Computed values

GeSe2 in the amorphous state, reaction Ge-Se + NH3 → Ge-NH2 + H-Se of one molecule with one Ge-Se bond, single typical site, bond length 2.35 Å, target Ge coordination: 4 Se, leaving Se coordination: 2 Ge, bond angle at Se: 107°, molecule alongside but not yet reacted / r²SCAN+rVV10 (remark: a learned potential made the glass) / Ge–Se distance for the scissile bond (attacked to departing atom) 2.35 Å / distance between the attacked Ge and the N of the molecule 4.44 Å / separation between the incoming molecule's N and the transferred H 1.02 Å / leaving Se–transferred H separation 5.49 Å